alpha-quartz SiO2 (P3221), B on Si's site next to interstitial K, charge +1, spin 1/2, about C1 symmetry, nucleus: K with 7 O at 2.44 to 2.93 Å, part of the defect, 2.44 Å from the atom with the most spin by r2SCAN on HSE06 geometries → C_Q(³⁹K) 3.83 MHz, atomic spin population (Voronoi partitioning) -0.002 electrons
beta-Ga2O3 (C2/m), K on Ga's site, charge -1, spin 1/2, on the Ga site with 6 O at a mean 2.00 Å, about C1 symmetry, nucleus: K with 7 O at 2.29 to 2.99 Å, part of the defect, 2.35 Å from the atom with the most spin by r2SCAN on HSE06 geometries (remark: this charge is never the stable one) → C_Q(³⁹K) 7.07 MHz, atomic spin population (Voronoi partitioning) 0.025 electrons